First-principles data

r2SCAN run on calcium zinc vanadium oxide Ca₇ZnV₈O₁₆ [#12] finished: incompressibility = 154 GPa